hydroxylated α-Al2O3(0001) surface with 15.3 bridging OH groups per nm², O atom (in a molecule with no bond to the surface; bonded to C and Si; accepting 2 H bonds from O) of intact adsorbed SiMe3(OMe), coverage 0.73 × 10¹⁴ cm⁻² by PBEsol ΔSCF on r²SCAN+rVV10 geometries (remark: not checked against measurements) -> core-level O 1s binding-energy shift (relative to O bonded to C and Si in gaseous SiMe3(OMe)) -0.59 eV